[SevenNet-l3i5 (machine-learned potential)] TiIrO4 (space group I-4m2, No. 119): elastic constant C11 = 143.4 GPa, elastic constant C12 = 328.1 GPa, elastic constant C13 = 119.0 GPa, elastic constant C33 = 191.5 GPa, elastic constant C44 = 25.52 GPa
[PBE] scandium orthoaluminate (space group R-3c, No. 167) (remark: doubtful: the cell is unstable against strain in DFT): elastic constant C11 = 216.0 GPa, elastic constant C12 = 352.2 GPa, elastic constant C13 = 82.40 GPa, elastic constant C33 = 298.8 GPa, elastic constant C44 = 94.97 GPa
[SevenNet-l3i5+D3(BJ) (machine-learned potential)] ScZr2TaO8 (space group I-4): elastic constant C11 = 334.1 GPa, elastic constant C12 = 144.3 GPa, elastic constant C13 = 73.05 GPa, elastic constant C33 = 260.4 GPa, elastic constant C44 = -9.18 GPa, highest zone-centre vibration of the computed cell = 775.9 cm⁻¹
[PBEsol] calcium dihydride (space group P4_2/mnm, No. 136): elastic constant C11 = -179.8 GPa, elastic constant C12 = 245.7 GPa, elastic constant C13 = 26.35 GPa, elastic constant C33 = 94.35 GPa, elastic constant C44 = 21.51 GPa
[PBEsol] CoPtNi (space group P3m1): elastic constant C11 = 452.8 GPa, elastic constant C12 = 177.1 GPa, elastic constant C13 = 139.1 GPa, elastic constant C33 = 417.1 GPa, elastic constant C44 = 92.98 GPa, Poisson's ratio (Hill average) = 0.298
[LDA] MnFe2Ni (space group P4/mmm) (remark: doubtful): elastic constant C11 = 526.5 GPa, elastic constant C12 = 66.52 GPa, elastic constant C13 = 197.1 GPa, elastic constant C33 = 371.7 GPa, elastic constant C44 = 193.5 GPa, Poisson's ratio (Hill average) = 0.270
[RPBE] RbZnBr3 (space group P6_3/mmc, No. 194): elastic constant C11 = 25.80 GPa, elastic constant C12 = 10.69 GPa, elastic constant C13 = 6.29 GPa, elastic constant C33 = 37.50 GPa, elastic constant C44 = -0.39 GPa, highest zone-centre vibration of the computed cell = 176.3 cm⁻¹
[SevenNet-l3i5 (machine-learned potential)] AuCoAs2 (space group P-3m1): elastic constant C11 = 136.2 GPa, elastic constant C12 = 106.8 GPa, elastic constant C13 = 69.58 GPa, elastic constant C33 = 248.6 GPa, elastic constant C44 = -4.11 GPa
[SevenNet-l3i5 (machine-learned potential)] ThPTe (space group P4/nmm, No. 129): elastic constant C11 = 106.0 GPa, elastic constant C12 = 48.94 GPa, elastic constant C13 = 59.36 GPa, elastic constant C33 = 110.2 GPa, elastic constant C44 = -0.21 GPa
[MACE-MPA-0 (machine-learned potential)] InCu3O2 (space group R-3m, No. 166): elastic constant C11 = 59.65 GPa, elastic constant C12 = 50.32 GPa, elastic constant C13 = 29.90 GPa, elastic constant C33 = 43.54 GPa, elastic constant C44 = -4.93 GPa
[r2SCAN] Na2SrGeS4 (space group I-42m, No. 121) (remark: doubtful: the cell is unstable against strain in DFT): elastic constant C11 = 69.80 GPa, elastic constant C12 = 11.78 GPa, elastic constant C13 = 21.10 GPa, elastic constant C33 = 61.75 GPa, elastic constant C44 = 12.27 GPa
[MACE-MPA-0 (machine-learned potential)] Cs4IrCuC4 (space group P-3m1, No. 164): elastic constant C11 = 20.08 GPa, elastic constant C12 = 7.68 GPa, elastic constant C13 = 3.54 GPa, elastic constant C33 = 217.6 GPa, elastic constant C44 = 1.64 GPa, highest zone-centre vibration of the computed cell = 1706 cm⁻¹